crystal & symmetry & case & functional & result \\
\hline
Sc4CuTe & P21/m & Se atom occupying a Te lattice site (SeTe), 1/4 substitution & HSE & density of states within about 0.4 eV of the Fermi level 0.661 states/eV per atom \\
L-Mg2NF(110) surface & - & 7.4 Å thin film & GGA-PBEsol & ionization energy 4.20 eV \\